Cl substituting for O (site 4 of 6) in MgO (P3m1) (1 in 24) was studied in r2SCAN, where its cell length a equals 3.299 Å, its lattice parameter c equals 15.62 Å, its mean dopant-site bond length (CN = 4) equals 2.382 Å and its ΔV/V (per-atom volumes) equals 3.511 %.

The (100) surface of tetragonal CaNiCN (P4/nmm, tetragonal) (film 10.3 angstroms in thickness) was studied in r2SCAN, where its mean nearest-neighbour (NN) spacing equals 1.761 Å, its vertical distance between the film's topmost and bottommost nuclei equals 8.704 Å and its minimum distance between any two atoms equals 1.250 Å.

The (110) surface of SrScCuSSe2 (Cmcm) (11.2 Å film) was studied in MS-B86bl (remark: doubtful: it includes the strain energy of another functional's geometry), where its E_surf equals 0.5 J/m2.

Within r2SCAN+rVV10, a 2D form of monoclinic Pt2SSe2Te (P21, monoclinic) (2-layer slab) (remark: doubtful) is found to have a VBM depth below vacuum of 5.8 eV.